## InB₇N₈ [Cm]
r2SCAN+D3(BJ) results
average In-site bond length (3 nearest neighbors): 2.125 angstrom

## InBN₂ [C2/m]
rVV10 results
average In-site bond length (3 nearest neighbors): 2.118 angstrom